Calculated properties

Electrons in rock-salt CaO (Fm-3m) was studied in PBEsol on HSE06 bands, where its all-valley density-of-states mass m_DOS at room temperature equals 1.3 m_0, its effective density of states (300 K) equals 3.6 ×10¹⁹ per cm³, its modelled thermoelectric power at 1 × 10¹⁸ carriers/cm³ and 300 K equals -480 uV/K, its calculated maximum power factor S²σ at room temperature equals 15 μW/(cm K²), its electronic dielectric constant equals 3.40 and its static dielectric constant ε0 equals 16.5.
Holes in chalcopyrite MgSiP2 (I-42d) was studied in PBEsol on HSE06 bands + SOC, where its all-valley density-of-states mass m_DOS at room temperature equals 0.47 m_0, its effective density of states (300 K) equals 0.81 ×10¹⁹ per cm³, its modelled thermoelectric power at 1 × 10¹⁸ carriers/cm³ and 300 K equals 350 uV/K, its calculated maximum power factor S²σ at room temperature equals 9.4 μW/(cm K²), its electronic dielectric constant equals 7.70 and its static dielectric constant ε0 equals 10.3.
Valence-band holes in ordered GaAs0.75P0.25 (P-43m, cubic) was studied in PBEsol on HSE06 bands + SOC, where its all-valley density-of-states mass m_DOS at room temperature equals 0.63 m_0, its effective density of states (300 K) equals 1.3 ×10¹⁹ per cm³, its modelled thermoelectric power at 1 × 10¹⁸ carriers/cm³ and 300 K equals 380 uV/K, its calculated maximum power factor S²σ at room temperature equals 22 μW/(cm K²), its electronic dielectric constant equals 10.6 and its static dielectric constant ε0 equals 12.6.
Within PBEsol on HSE06 bands, CB electrons in wurtzite CdS is found to have an all-valley density-of-states mass m_DOS at room temperature of 0.17 m_0, an effective density of states (300 K) of 0.18 ×10¹⁹ per cm³, a modelled thermoelectric power at 1 × 10¹⁸ carriers/cm³ and 300 K of -230 uV/K, a calculated maximum power factor S²σ at room temperature of 3.9 μW/(cm K²), an electronic dielectric constant of 5.30 and a static dielectric constant ε0 of 8.8.
Within PBEsol on HSE06 bands, CB electrons in monoclinic ZrO2 is found to have an all-valley density-of-states mass m_DOS at room temperature of 2.5 m_0, an effective density of states (300 K) of 9.9 ×10¹⁹ per cm³, a modelled thermoelectric power at 1 × 10¹⁸ carriers/cm³ and 300 K of -550 uV/K, a calculated maximum power factor S²σ at room temperature of 6.9 μW/(cm K²), an electronic dielectric constant of 4.60 and a static dielectric constant ε0 of 20.5.
Within PBEsol on HSE06 bands, electrons in chalcopyrite AgGaS2 (I-42d) is found to have an all-valley density-of-states mass m_DOS at room temperature of 0.19 m_0, an effective density of states (300 K) of 0.21 ×10¹⁹ per cm³, a modelled thermoelectric power at 1 × 10¹⁸ carriers/cm³ and 300 K of -250 uV/K, a calculated maximum power factor S²σ at room temperature of 5.4 μW/(cm K²), an electronic dielectric constant of 6.00 and a static dielectric constant ε0 of 9.0.